Calculated properties

MACE-MPA-0 (machine-learned potential) run on InGa4AlSb6 in P3m1 finished: average volume per atom = 30.8 Å^3/atom
DFT-PBEsol run on YCuOSe in P4/nmm finished: static dielectric constant = 19.8
DFT (LDA) run on Y3PdMg2 in P4/mmm finished: theoretical band gap Eg = 0.00 eV
optB86b-vdW run on FrLuTe2 in P6_3/mmc finished: theoretical band gap Eg = 1.31 eV